Calculated properties

With HSE06, we obtain for K2Na2Cd4BiAs3 (I4mm) (remark: doubtful: it includes the strain energy of another functional's geometry) an energy of mixing ΔE$_{mix}$ (reference states: KNaCd$_{2}$Bi$_{2}$ and KNaCd$_{2}$As$_{2}$, both in space group P4mm) of 18.08 meV/atom.